With r2SCAN+rVV10 shifted to the HSE06 gap, we obtain for CsCeCdS3 (space group Cmcm) an E_onset (direct absorption, α = 1/μm) of 3.48 eV, a theoretical absorption onset relative to the band gap of 0.03 eV, an E_onset (direct absorption, α = 10/μm) of 5.55 eV, a direct absorption coefficient at 589 nm of 0.00 per μm and a photovoltaic efficiency limit of a 0.5 μm film from direct optical transitions of 0.4 %. Calculations on YCo2CmO6 (space group Pmc2_1) with r2SCAN+U shifted to the HSE06 gap yield a theoretical absorption onset relative to the band gap of 0.27 eV, an E_onset (direct absorption, α = 10/μm) of 3.41 eV, a direct absorption coefficient at 589 nm of 0.00 per μm and a photovoltaic efficiency limit of a 0.5 μm film from direct optical transitions of 6.1 %.